Crystal & Symmetry & Theory & Result & experiment \\
\hline
LiSrMn2F11 & I4/mcm & DFT (r2SCAN) & maximum site-projected spin moment 2.790 Bohr magnetons & - \\
rock-salt PbTe & - & DFT-PBE & Poisson's ratio (Hill) 0.242; aggregate compressional wave velocity VP 3.003 km s⁻¹; transverse acoustic velocity vT in polycrystalline form 1.752 km s⁻¹; Debye characteristic temperature from elastic data 176.2 K & Poisson's ratio 0.26, longitudinal speed of sound 2900 m/s, or 2.9 km/s (NaCl type), transverse speed of sound 1600 m/s (NaCl type), Debye temperature 135.2 K (rocksalt, overall value, powder X-ray diffraction) \\